HSE06 with spin-orbit coupling where it matters, averaged at 300 K, over all directions gives SrS3 (Pmma) (carriers: holes) an average effective mass of holes with the HSE06 hybrid functional of 0.66 m_e.

HSE06 with spin-orbit coupling where it matters, averaged at 300 K, over all directions gives orthorhombic Ca3AlAs3 (Pnma) an average effective mass of holes with the HSE06 hybrid functional of 0.60 m_e.

HSE06 with spin-orbit coupling where it matters, averaged at 300 K, over all directions predicts that chalcopyrite ZnSiAs2 has an average effective mass of holes with the HSE06 hybrid functional of 0.36 m_e.

HSE06 with spin-orbit coupling where it matters, averaged at 300 K, over all directions predicts that zinc blende BeTe has an average effective mass of holes with the HSE06 hybrid functional of 0.38 m_e.